DFT results

compound & space group & case & functional & result \\
\hline
ordered Mg₀.₇₅Cd₀.₂₅O & Pmn2₁ & p-type carriers & r2SCAN with spin–orbit coupling & 300 K Seebeck coefficient when doped to 1e+18 carriers per cubic centimeter 737 μV K⁻¹; 300 K Seebeck coefficient when doped to 1e+19 carriers per cubic centimeter 539 μV K⁻¹; 300 K Seebeck coefficient when doped to 1e+20 carriers per cubic centimeter 342 μV K⁻¹; 300 K Seebeck coefficient when doped to 1e+21 carriers per cubic centimeter 157 μV K⁻¹ \\
Al2TiO5 & Cmc21 & holes & HSE06 with spin–orbit coupling & 300 K Seebeck coefficient when doped to 1e+18 carriers per cubic centimeter 722 μV K⁻¹; 300 K Seebeck coefficient when doped to 1e+19 carriers per cubic centimeter 525 μV K⁻¹; 300 K Seebeck coefficient when doped to 1e+20 carriers per cubic centimeter 331 μV K⁻¹; 300 K Seebeck coefficient when doped to 1e+21 carriers per cubic centimeter 164 μV K⁻¹ \\
BaGa₂Se₄ (barium gallium selenide) & Cccm & electron transport & r2SCAN with spin–orbit coupling & 300 K Seebeck coefficient when doped to 1e+18 carriers per cubic centimeter -368 μV K⁻¹; 300 K Seebeck coefficient when doped to 1e+19 carriers per cubic centimeter -181 μV K⁻¹; 300 K Seebeck coefficient when doped to 1e+20 carriers per cubic centimeter -52 μV K⁻¹ \\
GeS & P4/nmm & electrons & HSE06 with spin–orbit coupling & 300 K Seebeck coefficient when doped to 1e+18 carriers per cubic centimeter -460 μV K⁻¹; 300 K Seebeck coefficient when doped to 1e+19 carriers per cubic centimeter -268 μV K⁻¹; 300 K Seebeck coefficient when doped to 1e+20 carriers per cubic centimeter -130 μV K⁻¹; 300 K Seebeck coefficient when doped to 1e+21 carriers per cubic centimeter -77 μV K⁻¹ \\